First-principles data

- Ti2RhGa2 (No. 127): r²SCAN resistivity times mean free path along worst axis 22.1 ×10⁻¹⁶ Ω m²